Simulation summary

AlZrZn2 [Amm2] by PET-OMAD-S (machine-learned potential) -> lowest q = 0 optical phonon frequency ν$_{opt}$ (minus sign if imaginary) 54.97 1/cm